First-principles data

| Crystal | Symmetry | Case | Theory | Calculated direct band gap [eV] |
|---|---|---|---|---|
| GaAl4P5 | I-4 | (100) surface, 17.4 Å film | DFT (PBE) | 1.183 |